First-principles data

According to HSE06 hybrid DFT, the Sn_Al defect in rhombohedral LaAlO₃ (in its lowest form at each charge) (remark: rough, as the host's stress is far from linear; it may have changed its form; a charge isn't stable at this strain; not checked against measurements) has an E_form(ε = +1%) − E_form(ε = 0), uniaxial σ ∥ [100], q = -1, EF = EV, lowest-energy orientation of -316 meV.